Simulation summary

GaAl7N8 [Cm], Ca on Al's site, an ordered alloy, on the 2a site with 4 N neighbours at a mean 1.90 Å | HSE06 hybrid DFT | d$_{NN}$(Ca–N) at q = +1: 2.17 Å | Ca dopant offset from the lattice site at q = +1: 0.15 Å | d$_{NN}$(Ca–N) at q = 0: 2.17 Å | Ca dopant offset from the lattice site at q = 0: 0.12 Å | d$_{NN}$(Ca–N) at q = -1: 2.19 Å | Ca dopant offset from the lattice site at q = -1: 0.04 Å